According to DFT-r2SCAN, a Zn atom (neighbours O at 1.99, 2.04, 2.04, 2.10 and 2.25 Å; nearest metal Zn at 2.83 Å; 3.84 Å from the defect) at an O vacancy (charge +1; the missing O was bonded to 1 In, 1 Ga and 2 Zn; nearest metals Zn at 1.6 Å, Ga at 1.9 Å, Zn at 2.3 Å, In at 3.0 Å and Ga at 3.2 Å) in a-InGaZnO4 (remark: not checked against measurements; a learned potential made the glass; the structure isn't a minimum in HSE06; the isotropic part lacks core polarization; this form is never the stable one in HSE06) has an isotropic value of the ⁶⁷Zn hyperfine A tensor of 14.0 MHz, a smallest-magnitude ⁶⁷Zn A-tensor principal component of 13.5 MHz, an intermediate-magnitude principal value of the ⁶⁷Zn hyperfine tensor of 13.8 MHz and a ⁶⁷Zn hyperfine coupling Azz (largest-magnitude principal value) of 14.8 MHz.